Computed values

1. low-density amorphous InGaZnO$_{4}$ (mass density 4.75 g/cm³) containing an O_i defect, average over sites: HSE06 (relaxed in HSE06) (remark: a learned potential made the glass; not checked against measurements; it may sooner change its charge at most sites; a lower hop is often missed) lowest single-hop barrier (charge 0, the O-O bond passes to another pair of O) 1.56 eV
2. substitutional Cl on the O site in amorphous Ga-Zn-O (Ga:Zn = 1:1), average over sites: DD-PBE0 (remark: a learned potential made the glass; not checked against measurements; a lower hop is often missed; one hop doesn't show how mobile it is) lowest single-hop barrier (charge +1, Cl moves to another place) 1.64 eV